BePd3 (space group Cmcm, #63) by HSE (remark: not checked against measurements) → product of bulk resistivity and electron mean free path for current along a, with constant mean free path 9.84 ×10⁻¹⁶ Ω m², resistivity–mean free path product for transport along b, constant-λ approximation 12.5 ×10⁻¹⁶ Ω m², ρ₀λ product along c (constant mean free path approximation) 14.5 ×10⁻¹⁶ Ω m², orientation-averaged ρ₀λ figure of merit in the constant-mean-free-path approximation 12.0 ×10⁻¹⁶ Ω m²